Simulation summary

- cubic aluminum antimonide (AlSb) (space group F-43m, No. 216), ε$_{biax}$ = -3% in the (001) plane: B3PW91 calculated energy gap 1.86 eV [observed: unstrained AlSb (zincblende, F-43m): band gap 1.65 eV]
- wurtzite aluminum arsenide, fixed GaAs cell: PET-OMAD-S (machine-learned potential) lowest optical phonon frequency at Γ (imaginary shown as negative) 60.88 1/cm
- monoclinic LaLuTa$_{2}$O$_{8}$ (space group P2, No. 3): SCAN electron effective mass m* 1.83 m_e
- 4H-silicon carbide, ε$_{biax}$ = +0.5% in the (0001) plane: PBEsol static dielectric constant 10.6 [observed: unstrained SiC (4H, P63mc): static permittivity 9.7 (300 K)]